First-principles data

According to r2SCAN, Sr2Bi2O5 (Ima2) (remark: has imaginary modes) has an ε_inf of 4.85, an index of refraction (n) of 2.20, an optical birefringence of 0.063, a reflectance in the transparent region below the gap of 0.141, an electronic part of the polarisability (αel) of 21.6 Å³ per formula unit and a frequency of the highest polar LO mode of 602 cm-1.

At the r2SCAN level, Ca3Al3NbSi2O14 (P321) shows a specific heat cv at 298 K of 0.685 J/(g K).